First-principles data

orthorhombic YLaN2 in Pnma; r2SCAN; crystallographic density Dx: 5.52 g/cm^3; cohesion energy: 6.04 eV per atom
cubic La2Pb2O7 in Fd-3m; r²SCAN+rVV10; crystallographic density Dx: 8.06 g/cm^3; formation energy with respect to competing phases: -114 meV per atom; cohesion energy: 5.50 eV per atom
cubic CdNiLa4 in F-43m; r2SCAN; crystallographic density Dx: 6.80 g/cm^3; formation energy with respect to competing phases: -3 meV per atom; cohesion energy: 3.83 eV per atom; total density of states (TDOS) at EF: 0.82 per eV per atom
Hf2As4O13 in P21; r2SCAN; crystallographic density Dx: 4.77 g/cm^3; formation energy with respect to competing phases: 64 meV per atom; cohesion energy: 5.27 eV per atom
monoclinic AuPt4Pd in C2/m; r2SCAN; crystallographic density Dx: 19.24 g/cm^3; formation energy with respect to competing phases: 20 meV per atom; cohesion energy: 5.06 eV per atom; total density of states (TDOS) at EF: 1.39 per eV per atom
MoFe4Ge4 in I4/m; r2SCAN; crystallographic density Dx: 7.54 g/cm^3; formation energy with respect to competing phases: 184 meV per atom; cohesion energy: 4.33 eV per atom; total density of states (TDOS) at EF: 0.41 per eV per atom
monoclinic ZrMg3Ca6Li2S12 in C2/m; r2SCAN; crystallographic density Dx: 2.73 g/cm^3; formation energy with respect to competing phases: 34 meV per atom; cohesion energy: 4.62 eV per atom
tetragonal AlPt5Hf in P4/mmm; r2SCAN; crystallographic density Dx: 17.28 g/cm^3; cohesion energy: 6.39 eV per atom; total density of states (TDOS) at EF: 0.299 per eV per atom
orthorhombic Zn4Y3Si4 in Immm; r2SCAN; crystallographic density Dx: 5.28 g/cm^3; formation energy with respect to competing phases: 7 meV per atom; cohesion energy: 3.96 eV per atom; total density of states (TDOS) at EF: 0.26 per eV per atom
tetragonal GaN in P4_2/mnm; r2SCAN; crystallographic density Dx: 5.84 g/cm^3; cohesion energy: 4.41 eV per atom [expt.: GaN (P63mc): cohesive energy = 901 kJ/mol (heats of formation); GaN (hexagonal, P63mc): density = 6.07 g/cm³]
YHfAu5 in P4/nmm; r2SCAN; crystallographic density Dx: 15.40 g/cm^3; formation energy with respect to competing phases: 48 meV per atom; cohesion energy: 4.58 eV per atom; total density of states (TDOS) at EF: 0.31 per eV per atom
2H-GaS; r²SCAN+rVV10; crystallographic density Dx: 3.91 g/cm^3; formation energy with respect to competing phases: -92 meV per atom; cohesion energy: 3.83 eV per atom [expt.: density = 3.86 g/cm³ (hexagonal (lamellar))]
K3VSe4 in P212121; r²SCAN+rVV10; crystallographic density Dx: 3.25 g/cm^3; formation energy with respect to competing phases: 55 meV per atom; cohesion energy: 3.51 eV per atom
monoclinic Zr6CuBi6S19Cl5 in P2_1/m; r²SCAN+rVV10; crystallographic density Dx: 4.93 g/cm^3; formation energy with respect to competing phases: 48 meV per atom; cohesion energy: 4.46 eV per atom
tetragonal ordered Hg0.5Cd0.25Zn0.25S in P-4m2; r2SCAN; crystallographic density Dx: 6.09 g/cm^3; cohesion energy: 2.45 eV per atom
monoclinic B37N35 in Cm; r2SCAN; crystallographic density Dx: 2.23 g/cm^3; cohesion energy: 6.79 eV per atom
Cu3S4 in P63/m; r2SCAN; crystallographic density Dx: 3.60 g/cm^3; formation energy with respect to competing phases: 288 meV per atom; cohesion energy: 3.32 eV per atom; total density of states (TDOS) at EF: 1.08 per eV per atom
tetragonal Al2Ga6ZnTi2Hf in P4/mmm; r2SCAN; crystallographic density Dx: 7.19 g/cm^3; formation energy with respect to competing phases: 50 meV per atom; cohesion energy: 3.83 eV per atom; total density of states (TDOS) at EF: 0.41 per eV per atom
olivine-type SnMg2S4; r2SCAN; crystallographic density Dx: 3.21 g/cm^3; formation energy with respect to competing phases: 10 meV per atom; cohesion energy: 3.80 eV per atom [expt.: density = 3.237 g/cm³ (orthorhombic, single crystal, calculated from X-ray cell)]
hexagonal V2HfO7 in P6_3/mmc; r2SCAN; crystallographic density Dx: 3.33 g/cm^3; formation energy with respect to competing phases: -39 meV per atom; cohesion energy: 6.47 eV per atom
K5In2SbTe4S4 in P-42m; r²SCAN+rVV10; crystallographic density Dx: 3.90 g/cm^3; cohesion energy: 3.12 eV per atom
CsRbSc6Hf4N12 in P2/m; PBEsol; crystallographic density Dx: 7.41 g/cm^3; formation energy with respect to competing phases: 39 meV per atom
monoclinic W2BiYO9 in C2/c; r2SCAN; crystallographic density Dx: 6.59 g/cm^3; formation energy with respect to competing phases: 37 meV per atom; cohesion energy: 6.16 eV per atom
monoclinic Pb5Zr8C6 in P2/m; r2SCAN; crystallographic density Dx: 8.37 g/cm^3; formation energy with respect to competing phases: 42 meV per atom; cohesion energy: 6.27 eV per atom; total density of states (TDOS) at EF: 0.19 per eV per atom